SevenNet-l3i5 (machine-learned potential) predicts that C3HfNbTi (I4mm, no. 107) has a shear modulus (VRH average) of 171.7 GPa, a Hill-averaged Young's modulus of 422.5 GPa, a c11 of 487.9 GPa, a c12 of 194.8 GPa, a c13 of 109.7 GPa and a c33 of 544.4 GPa.